First-principles data

formula, case, theory, valence band maximum below the vacuum level [eV]
zirconium nitride chloride (ZrNCl), "sheet, biaxial strain ε∥ = -1.2%", revPBE, 6.31
antimony tritelluride (Sb₂Te₃), "sheet, uniaxial strain of -1.6% parallel to the shortest primitive vector", GGA-PBE, 4.97